Computed values

Formula, Case, Theory, Remark, Result
an isolated pair of neutral F and Tc atoms, "lowest electronic state found, classical scattering by the repulsive part of the potential, by centre-of-mass energy", scalar-relativistic ωB97M-V, not checked against measurements, elastic momentum-transfer cross section Qm at 100 eV 2.66 Å²; elastic momentum-transfer cross section Qm at 300 eV 1.63 Å²; elastic momentum-transfer cross section Qm at 1000 eV 0.855 Å²; elastic momentum-transfer cross section Qm at 3000 eV 0.394 Å²
pair of neutral Ni and Ba atoms in vacuum, "CM-frame energies, classical scattering off the repulsive wall of the lowest electronic state found", scalar-relativistic ωB97M-V, not checked against measurements, elastic momentum-transfer cross section Qm at 100 eV 4.18 Å²; elastic momentum-transfer cross section Qm at 300 eV 2.74 Å²; elastic momentum-transfer cross section Qm at 1000 eV 1.56 Å²; elastic momentum-transfer cross section Qm at 3000 eV 0.830 Å²
pair of neutral La and Bi atoms in vacuum, "CM-frame energies, classical scattering off the repulsive wall of the lowest electronic state found", scalar-relativistic r²SCAN, not checked against measurements, elastic momentum-transfer cross section Qm at 100 eV 6.68 Å²; elastic momentum-transfer cross section Qm at 300 eV 4.21 Å²; elastic momentum-transfer cross section Qm at 1000 eV 2.39 Å²; elastic momentum-transfer cross section Qm at 3000 eV 1.33 Å²
pair of neutral Se and Ba atoms in vacuum, "CM-frame energies, classical scattering off the repulsive wall of the lowest electronic state found", scalar-relativistic Hartree-Fock, not checked against measurements, elastic momentum-transfer cross section Qm at 100 eV 5.61 Å²; elastic momentum-transfer cross section Qm at 300 eV 3.39 Å²; elastic momentum-transfer cross section Qm at 1000 eV 1.82 Å²; elastic momentum-transfer cross section Qm at 3000 eV 0.946 Å²
an isolated pair of neutral K and Hf atoms, "lowest electronic state found, classical scattering by the repulsive part of the potential, by centre-of-mass energy", scalar-relativistic PBE0, not checked against measurements, elastic momentum-transfer cross section Qm at 100 eV 4.35 Å²; elastic momentum-transfer cross section Qm at 300 eV 2.63 Å²; elastic momentum-transfer cross section Qm at 1000 eV 1.40 Å²; elastic momentum-transfer cross section Qm at 3000 eV 0.729 Å²
pair of neutral Ge and W atoms in vacuum, "CM-frame energies, classical scattering off the repulsive wall of the lowest electronic state found", scalar-relativistic MP2, "not checked against measurements; less sure, as one determinant describes the pair poorly", elastic momentum-transfer cross section Qm at 100 eV 4.56 Å²
an isolated pair of neutral Tc and Hf atoms, "lowest electronic state found, classical scattering by the repulsive part of the potential, by centre-of-mass energy", scalar-relativistic CCSD(T), "not checked against measurements; less sure, as one determinant describes the pair poorly", elastic momentum-transfer cross section Qm at 100 eV 4.59 Å²; elastic momentum-transfer cross section Qm at 300 eV 3.14 Å²; elastic momentum-transfer cross section Qm at 1000 eV 1.88 Å²; elastic momentum-transfer cross section Qm at 3000 eV 1.06 Å²
an isolated pair of neutral Mo and Re atoms, "lowest electronic state found, classical scattering by the repulsive part of the potential, by centre-of-mass energy", scalar-relativistic MP2, "not checked against measurements; far from CCSD(T), as second order isn't enough", elastic momentum-transfer cross section Qm at 100 eV 4.64 Å²; elastic momentum-transfer cross section Qm at 300 eV 3.21 Å²; elastic momentum-transfer cross section Qm at 1000 eV 1.93 Å²; elastic momentum-transfer cross section Qm at 3000 eV 1.08 Å²
pair of neutral Ge and Y atoms in vacuum, "CM-frame energies, classical scattering off the repulsive wall of the lowest electronic state found", scalar-relativistic MP2, "not checked against measurements; less sure, as one determinant describes the pair poorly", elastic momentum-transfer cross section Qm at 100 eV 4.42 Å²; elastic momentum-transfer cross section Qm at 300 eV 2.68 Å²; elastic momentum-transfer cross section Qm at 1000 eV 1.44 Å²; elastic momentum-transfer cross section Qm at 3000 eV 0.767 Å²
isolated neutral Ni–Ni atom pair, "CM-frame energies, classical scattering off the repulsive wall of the lowest electronic state found", scalar-relativistic PBE0, not checked against measurements, elastic momentum-transfer cross section Qm at 100 eV 3.24 Å²; elastic momentum-transfer cross section Qm at 300 eV 2.03 Å²; elastic momentum-transfer cross section Qm at 1000 eV 1.08 Å²; elastic momentum-transfer cross section Qm at 3000 eV 0.572 Å²
pair of neutral Be and Hg atoms in vacuum, "CM-frame energies, classical scattering off the repulsive wall of the lowest electronic state found", scalar-relativistic r²SCAN, not checked against measurements, elastic momentum-transfer cross section Qm at 100 eV 2.63 Å²; elastic momentum-transfer cross section Qm at 300 eV 1.47 Å²; elastic momentum-transfer cross section Qm at 1000 eV 0.671 Å²; elastic momentum-transfer cross section Qm at 3000 eV 0.295 Å²
pair of neutral Tc and Te atoms in vacuum, "CM-frame energies, classical scattering off the repulsive wall of the lowest electronic state found", scalar-relativistic Hartree-Fock, not checked against measurements, elastic momentum-transfer cross section Qm at 100 eV 5.65 Å²; elastic momentum-transfer cross section Qm at 300 eV 3.54 Å²; elastic momentum-transfer cross section Qm at 1000 eV 1.94 Å²; elastic momentum-transfer cross section Qm at 3000 eV 1.05 Å²
pair of neutral Y and Xe atoms in vacuum, "CM-frame energies, classical scattering off the repulsive wall of the lowest electronic state found", scalar-relativistic PBE0, not checked against measurements, elastic momentum-transfer cross section Qm at 100 eV 6.08 Å²; elastic momentum-transfer cross section Qm at 300 eV 3.63 Å²; elastic momentum-transfer cross section Qm at 1000 eV 1.92 Å²; elastic momentum-transfer cross section Qm at 3000 eV 1.02 Å²
pair of neutral Ne and La atoms in vacuum, "CM-frame energies, classical scattering off the repulsive wall of the lowest electronic state found", scalar-relativistic PBE0, not checked against measurements, elastic momentum-transfer cross section Qm at 100 eV 3.49 Å²; elastic momentum-transfer cross section Qm at 300 eV 2.09 Å²; elastic momentum-transfer cross section Qm at 1000 eV 1.06 Å²; elastic momentum-transfer cross section Qm at 3000 eV 0.497 Å²
an isolated pair of neutral I and Ta atoms, "lowest electronic state found, classical scattering by the repulsive part of the potential, by centre-of-mass energy", scalar-relativistic Hartree-Fock, not checked against measurements, elastic momentum-transfer cross section Qm at 100 eV 6.02 Å²; elastic momentum-transfer cross section Qm at 300 eV 3.80 Å²; elastic momentum-transfer cross section Qm at 1000 eV 2.12 Å²; elastic momentum-transfer cross section Qm at 3000 eV 1.19 Å²
an isolated pair of neutral Be and N atoms, "lowest electronic state found, classical scattering by the repulsive part of the potential, by centre-of-mass energy", scalar-relativistic LDA, not checked against measurements, elastic momentum-transfer cross section Qm at 100 eV 0.966 Å²; elastic momentum-transfer cross section Qm at 300 eV 0.413 Å²; elastic momentum-transfer cross section Qm at 1000 eV 0.144 Å²; elastic momentum-transfer cross section Qm at 3000 eV 0.0429 Å²